Simulation summary

Crystal, System, Functional, Remark, Result
"otherwise hydrogen-covered, 2×1-reconstructed (001) surface of silicon", "reaction SnH3* + H* → SnH2* + H2(g) (elimination from an adsorbed fragment; the group's H leaves with the other site's H) at the two atoms of one dimer (Si-SnH3 and Si-H), in-plane supercell area of 2.36 nm²", r2SCAN+rVV10, "its k-points omit Γ, so the gap may be too wide", "highest occupied level of the slab (before the step, relative to vacuum) -5.41 eV; lowest unoccupied level of the slab (before the step, relative to vacuum) -3.43 eV"
α-cristobalite SiO2(101) with 4.9 × 10¹⁴ Si-CH3 cm⁻², "etch step (*O)3Si(CH3) + HF(g) + HF(g) → (*O)3SiF + CH4(g) + HF(g) (HF replacing CH3, with a second HF as the proton's relay), simulation cell of 1.63 nm²", r2SCAN+rVV10, -, "highest occupied level of the slab (before the step, relative to vacuum) -7.32 eV; lowest unoccupied level of the slab (before the step, relative to vacuum) -0.65 eV; change in the cell's outward dipole (at the transition state, from the surface before the step) -0.20 e Å"
hydrogen-passivated Ge(100)-2×1 surface with one hydrogen atom on each dimer atom, "etch step (*Ge)Ge(OH)3 + HF(g) → *GeH + GeF(OH)3(g) (HF breaking the last Ge-Ge back bond; once the site has reacted with 2 H2O), simulation cell of 1.28 nm²", r2SCAN+rVV10, "its k-points omit Γ, so the gap may be too wide; may include the relief of strain in an etched pit", "highest occupied level of the slab (after the step, with any gaseous product gone, relative to vacuum) -4.94 eV; lowest unoccupied level of the slab (after the step, with any gaseous product gone, relative to vacuum) -3.44 eV"
β-Si3N4(0001) surface with 6.0 NH2/nm² and 6.0 NH/nm², "reaction N-H* + Pt(MeCp)Me3 → N-Pt(MeCp)Me2* + CH4 (first ligand exchange), in-plane supercell area of 1.50 nm²", r2SCAN+rVV10, -, "highest occupied level of the slab (before the step, relative to vacuum) -4.24 eV; lowest unoccupied level of the slab (before the step, relative to vacuum) -0.54 eV; highest occupied level of the slab (after the step, with any gaseous product gone, relative to vacuum) -4.05 eV; lowest unoccupied level of the slab (after the step, with any gaseous product gone, relative to vacuum) -1.78 eV"